With r2SCAN, we obtain for NbAl3O6 [No. 63] a heat of formation of -3.06 eV/atom.

Calculations on IrFe2MnB2 [No. 109] with r2SCAN (remark: not an altermagnet, but too close in energy to one to be ranked) yield a current spin polarization along the optimal direction of 0.00 %, a max. AM spin splitting of 0.00 eV and an average altermagnetic spin splitting of 0.000 eV.

Calculations on RuBiF7 [No. 58] with r2SCAN+rVV10 yield a largest local moment of 1.12 μB, a magnetisation μ_0M of 0.00 T and an energetic preference for ferromagnetism over the lowest-lying alternative ordering of -5 meV per magnetic atom.

With r2SCAN, we obtain for Mo2Hf2N [No. 47] a ρ_calc of 12.15 g cm⁻³, a decomposition energy (negative if stable) of 66 meV atom⁻¹, an energy of cohesion of 6.56 eV/atom and a density of states at the Fermi level of 0.47 per eV per atom.

Calculations on Hf3WN6 [Pna21] with r2SCAN yield a mean atomic volume of 13.0 Å^3/atom.

With HSE06, we obtain for stannite Cu2HgSiTe4 [I-42m] a calculated minimum direct band gap of 0.88 eV.

With r2SCAN with independent particles and HSE06's gap, at 589 nm, we obtain for Zr3CeNa8O12 [No. 5] (gap: HSE06, wavelength: 589, thickness: 500) a real part of the refractive index at 589 nm (provided the direct gap exceeds the photon energy) of 1.83 and a double refraction at 589 nm (if that is longer than the direct-gap wavelength) of 0.090.

With HSE06, we obtain for Rb2CrSe2 [Immm] a calculated minimum direct band gap of 2.58 eV, a ρ_calc of 4.06 g cm⁻³ and a decomposition energy (negative if stable) of -39 meV atom⁻¹.